Q: What does r²SCAN give for Sc4CSe3 [Cmmm]?
A: The mean atomic volume is 18 Å³/atom.

Q: What does r²SCAN give for orthorhombic Zr2CuSi4 [Cmcm, orthorhombic]?
A: The intensity reflection coefficient at 450 nm is 53 %, the intensity reflection coefficient at 550 nm is 52 %, the intensity reflection coefficient at 633 nm is 52 % and the intensity reflection coefficient at 650 nm is 52 %.